hydroxylated wurtzite ZnO(0001) (5.6 bridging OH/nm²), surface Zn atom (bonded to 3 O, and to N of the adsorbate; 1.2 Å below the adsorbate-free surface's top heavy atom; one of 2 alike) beside the adsorbed product of the step O-H* + Hf(NMe2)4 → O-Hf(NMe2)3* + HNMe2, adsorbed at an areal density of 0.92/nm² by r2SCAN ΔSCF on r2SCAN+rVV10 geometries (remark: its lab check passed, but had no case like this; the slab has an unscreened polarization field; the slab's own field lowers the top's lines by roughly 0.2 eV against the substrate's; the product may have lower forms) -> Zn 2p3/2 binding energy shift relative to the substrate peak 0.09 eV, Zn 2p3/2 XPS shift due to initial-state effects, measured from the substrate's own peak 0.18 eV